First-principles data

crystal & space group & system & method & remark & isotropic HFCC of ²⁹Si [MHz] & anisotropic part b of the silicon-29 hyperfine interaction (where A∥ = a + 2b) [MHz] \\
\hline
diamond cubic Si & Fd$\bar{3}$m, #227 & substitutional Ag atom (AgSi), charge -2, spin 1/2, about C1 symmetry, nucleus: Si with 3 Si at 2.31 to 2.36 Å and 1 Ag at 2.40 Å, 3.79 Å from the atom with the most spin & r2SCAN on HSE06 geometries & the isotropic part lacks core polarization & -91.1 & -15.8 \\